First-principles data

compound	symmetry	case	functional	remark	result
hafnium niobium aluminum carbide HfNbAlC	P6̄m2, #187	-	PW91	-	mean density of states in a window of roughly ±0.4 eV centred on E_F 0.325 states/eV per atom
Mo₃SnS₄Se₄	Pmm2, #25	-2.25% biaxial (010) strain at constant perpendicular cell length	PBE+D3(BJ)	-	mean density of states in a window of roughly ±0.4 eV centred on E_F 0.246 states/eV per atom; avg. in-plane stress (+ = tension) -4.124 GPa
intermetallic MnFe₂CoNi₈	C2/m, #12	-	PBE	-	mean density of states in a window of roughly ±0.4 eV centred on E_F 0.874 states/eV per atom; spin polarization near E_F -38.64 %; highest spin moment of any atom 3.195 μ_B
rhombohedral Sb	R3̄m, #166	-	PBE	doubtful	mean density of states in a window of roughly ±0.4 eV centred on E_F 0.175 states/eV per atom
Mo5CrN6	C2/m	-3% biaxial strain in the (001) plane	LDA	-	mean density of states in a window of roughly ±0.4 eV centred on E_F 0.547 states/eV per atom
W4GeSi7	Pm	+5.4% shear strain between [100] and [010]	PBE	-	mean density of states in a window of roughly ±0.4 eV centred on E_F 0.166 states/eV per atom; E_strained − E_unstrained 22.92 meV per atom; shear stress τ 9.631 GPa
GaAlBAs3	P63mc	-	LDA	-	mean density of states in a window of roughly ±0.4 eV centred on E_F 0.377 states/eV per atom
intermetallic MoRu₃	P3m1, #156	uniaxially strained by +1% along [0001]	PBE	-	mean density of states in a window of roughly ±0.4 eV centred on E_F 0.948 states/eV per atom; E_strained − E_unstrained 2.037 meV per atom; σ_uniaxial (tensile > 0) 4.799 GPa
ordered TiS₀.₂₅SeTe₀.₇₅	Pm, #6	-	rVV10	-	mean density of states in a window of roughly ±0.4 eV centred on E_F 0.631 states/eV per atom
ordered WGe₀.₅Si₁.₅	Pm, #6	under uniaxial strain of +3% in the [001] direction, other dimensions fixed	LDA	-	mean density of states in a window of roughly ±0.4 eV centred on E_F 0.176 states/eV per atom
hafnium silicide Hf₅Si₃	P6₃/mcm, #193	cell parameters taken from Ti₅Si₃	PBEsol	-	mean density of states in a window of roughly ±0.4 eV centred on E_F 0.380 states/eV per atom
niobium titanium molybdenum nitride NbTi₂Mo₃N₆	P3m1, #156	-	PBE	-	mean density of states in a window of roughly ±0.4 eV centred on E_F 0.535 states/eV per atom
ordered W₀.₅Mo₀.₅Al₅	P312, #149	biaxial ε_∥ = -1%, (101̄0) plane	PBE	-	mean density of states in a window of roughly ±0.4 eV centred on E_F 0.192 states/eV per atom; E_strained − E_unstrained 2.743 meV per atom; avg. in-plane stress (+ = tension) -2.889 GPa
ordered HfMo₀.₅W₀.₅Si₄	C222, #21	-	TPSS	-	mean density of states in a window of roughly ±0.4 eV centred on E_F 0.294 states/eV per atom
La5Sb3	P63/mcm	-	PBE	-	mean density of states in a window of roughly ±0.4 eV centred on E_F 1.044 states/eV per atom
GeZr₂NbO₈	P4̄m2, #115	cell parameters taken from HfZr₂NbO₈	PBE	doubtful	mean density of states in a window of roughly ±0.4 eV centred on E_F 0.214 states/eV per atom